Calculated properties

[HSEsol] tetragonal intermetallic TaNbSn (100) surface (I4mm), 12.3 Å thick film (remark: doubtful: it includes the strain energy of another functional's geometry): surface energy = 2.49 J/m²
[r2SCAN+SOC] Ti2W2C3 (C2/m) (remark: doubtful: it includes the strain energy of another functional's geometry): formation energy = -0.62 eV per atom
[HSE06] orthorhombic potassium arsenide (KAs) (P2_12_12_1), (001)-oriented surface, 17.3 Å thick film: electron affinity = 0.88 eV
[HSE06] tetragonal BeZnGe2N4 (I-4), Pb_Ge (site 2 of 2), 1-in-10 replacement (remark: doubtful: it includes the strain energy of another functional's geometry): substitution energy = 3.48 eV
[HSE06] rhombohedral rubidium beryllium phosphide (Rb4BeP2) (R-3m), (11-20)-oriented surface, 14.4 Å thick film: theoretical band gap = 0.94 eV
[PBEsol] HfV2P (Cmcm), (100) surface, 5.0 Å film: density of states within about 0.2 eV of the Fermi level = 1.132 states/eV per atom
[SCAN+rVV10] HfAuAl (P63/mmc), (11-20) surface, 6.7 Å film: density of states within about 0.2 eV of the Fermi level = 0.782 states/eV per atom
[HSE06] beta-strontium orthosilicate, Cu_Si, 1-in-4 replacement: substitution energy = 10.70 eV
[HISS] Hf4SnC2Bi (P-6m2), neutral Bi-on-Hf antisite (site 1 of 2), 32-atom cell: density of states within about 0.4 eV of the Fermi level = 0.320 states/eV per atom
[r2SCAN] Y2BiTe (R-3m), (11-20) surface, 6.6 Å film: surface energy = 0.90 J/m²
[HSE06+D3] monoclinic Hf2SnS5Se (Cm): volume = 23.7 Å³ per atom
[mBEEF] monoclinic monocalcium aluminate (P2_1/m), Be_Al (site 2 of 2), 1-in-8 replacement (remark: doubtful): net spin moment of the cell = 0.442 μB, largest spin moment on one atom = 0.186 μB
[HSE06] monoclinic magnesium yttrium fluoride (MgY2F8) (C2/m): shortest distance between two atoms = 1.898 Å
[DD-RSH-CAM] orthorhombic sodium zinc tin sulfide (Na2ZnSn2S6) (Fdd2), Li_Na, 1-in-8 replacement: theoretical widest gap near the Fermi level = 3.735 eV, theoretical gap between filled and empty levels = 3.735 eV [expt.: undoped Na2ZnSn2S6 (orthorhombic, Fdd2): band gap = 2.71 eV]
[r2SCAN] monoclinic indium gallium phosphide (InGa2P3) (P2), V_P^0 (next to 3 Ga and 1 In), 24-atom simulation cell: theoretical gap between filled and empty levels = 0.000 eV, theoretical widest gap near the Fermi level = 0.208 eV
[LDA] monoclinic cesium iridium oxide (Cs4IrO4) (C2/m), (010)-oriented surface, 6.7 Å thick film: largest spin moment on one atom = 1.494 μB
[Stillinger-Weber (force field)] tetragonal ordered Cd0.2Hg0.8Se0.4Te0.6 (I-4m2) (remark: without LO-TO splitting): highest zone-center phonon frequency = 204 cm⁻¹
[HSE06] rhombohedral intermetallic Ba2RhNi (11-20) surface (R3m), 4.2 Å thick film (remark: doubtful: it includes the strain energy of another functional's geometry): surface energy = 0.40 J/m²
[r2SCAN] monoclinic intermetallic Mg3Au2Ag2 (C2/m): density of states within about 0.4 eV of the Fermi level = 0.258 states/eV per atom
[PBEsol] α-uranium(VI) oxide (10-10) surface (P-3m1), 16.3 Å thick film: ionization potential = 7.35 eV
[SevenNet-l3i5 (machine-learned potential)] rhombohedral Sr2Bi2NiTe2O12 (R-3): shear modulus (Hill average) = 46.91 GPa, Young's modulus (Hill average) = 120.7 GPa, elastic constant C11 = 203.0 GPa, elastic constant C12 = 89.55 GPa, elastic constant C13 = 51.15 GPa, elastic constant C33 = 112.2 GPa
[PBEsol] trigonal intermetallic AuInBi (P3m1): volume = 25.8 Å³ per atom
[vdW-DF2] tetragonal intermetallic Ba2AgZn7 (P-4m2), Cd_Zn (site 3 of 5), 1-in-28 replacement (remark: doubtful: it includes the strain energy of another functional's geometry): substitution energy = 0.07 eV
[r2SCAN] chalcopyrite copper gallium selenide, Ta_Ga, 1-in-10 replacement: net spin moment of the cell = 2 μB, largest spin moment on one atom = 1.109 μB
[r2SCAN+SOC] monoclinic intermetallic MgLa2Y (C2/m), Sn_Mg, 1-in-8 replacement: density of states within about 0.4 eV of the Fermi level = 1.153 states/eV per atom
[HSEsol] tetragonal magnesium sulphate (100) surface (I-4), 10.4 Å thick film: theoretical smallest direct gap = 6.671 eV
[PET-OMat-S (machine-learned potential)] hexagonal ordered Nb2BSn0.5Ge0.5 (P-6m2): volume = 15.9 Å³ per atom
[GAM] monoclinic yttrium tin telluride (Y2SnTe4) (C2/m) (remark: doubtful: it includes the strain energy of another functional's geometry): formation energy = -0.71 eV per atom
[HSE06] Ti3CrN4 (R-3m), (11-20) surface, 5.9 Å film: density of states within about 0.2 eV of the Fermi level = 0.191 states/eV per atom, spin polarisation near the Fermi level = -24.99 %
[PBEsol] tetragonal ordered Cd0.5Zn0.5GeAs2 (I-4): volume = 23.7 Å³ per atom
[r2SCAN] triclinic indium gallium aluminum phosphide (In2Ga2Al3P7) (P1): lattice constant a = 3.946 Å, lattice constant b = 5.582 Å, lattice constant c = 14.26 Å
[SevenNet-l3i5 (machine-learned potential)] Ta4CoSi (P4/mcc): formation energy = -0.40 eV per atom